First-principles data

| Formula | Space group | Method | Result |
|---|---|---|---|
| Pd5Al | P-62m | DFT-r2SCAN | per-atom electron population of the occupied Pd(4d) states 9.3; band center ε_4d − E_F of occupied Pd states -2.64 eV; per-atom electron population of the occupied Al(3p) states 1.9; band center ε_3p − E_F of occupied Al states -3.78 eV |
| La11Ni4Al9 | Cmmm | DFT-r2SCAN | per-atom electron population of the occupied La(5d) states 2.3; band center ε_5d − E_F of occupied La states -1.94 eV; per-atom electron population of the occupied La(4f) states 0.2; band center ε_4f − E_F of occupied La states -1.18 eV; per-atom electron population of the occupied Ni(3d) states 8.8; band center ε_3d − E_F of occupied Ni states -1.92 eV |
| Ge2InSc5 | #140 | DFT-r2SCAN | per-atom electron population of the occupied Sc(3d) states 1.8; band center ε_3d − E_F of occupied Sc states -1.57 eV; per-atom electron population of the occupied In(5s) states 1.3; band center ε_5s − E_F of occupied In states -5.87 eV; per-atom electron population of the occupied In(5p) states 3.0; band center ε_5p − E_F of occupied In states -1.67 eV |
| RuV2Zr2 | #139 | DFT-r2SCAN | per-atom electron population of the occupied Zr(4d) states 3.1; band center ε_4d − E_F of occupied Zr states -2.23 eV; per-atom electron population of the occupied V(3d) states 3.9; band center ε_3d − E_F of occupied V states -1.46 eV; per-atom electron population of the occupied Ru(4d) states 7.4; band center ε_4d − E_F of occupied Ru states -2.66 eV |
| CuLaSrTe3 | #11 | r2SCAN+rVV10 | per-atom electron population of the occupied La(5d) states 1.9; per-atom electron population of the occupied La(4f) states 0.2; centre of gravity of the occupied La 4f states with respect to the top of the valence band -1.56 eV; per-atom electron population of the occupied Cu(3d) states 9.8; centre of gravity of the occupied Cu 3d states with respect to the top of the valence band -2.07 eV; per-atom electron population of the occupied Te(5s) states 1.7 |
| GeMgO6Te | #163 | DFT-r2SCAN | per-atom electron population of the occupied Te(5p) states 1.2; centre of gravity of the occupied Te 5p states with respect to the top of the valence band -5.18 eV; per-atom electron population of the occupied O(2p) states 5.1; centre of gravity of the occupied O 2p states with respect to the top of the valence band -2.42 eV |
| Cs2HfLa2S6 | #12 | r2SCAN+rVV10 | per-atom electron population of the occupied Cs(5p) states 6.0; centre of gravity of the occupied Cs 5p states with respect to the top of the valence band -7.63 eV; per-atom electron population of the occupied La(5d) states 1.7; per-atom electron population of the occupied La(4f) states 0.2; centre of gravity of the occupied La 4f states with respect to the top of the valence band -0.71 eV; per-atom electron population of the occupied Hf(5d) states 2.5 |
| copper(I) sulfide | #224 | DFT-r2SCAN | per-atom electron population of the occupied Cu(3d) states 9.7; centre of gravity of the occupied Cu 3d states with respect to the top of the valence band -1.55 eV; per-atom electron population of the occupied S(3p) states 5.0; centre of gravity of the occupied S 3p states with respect to the top of the valence band -4.03 eV |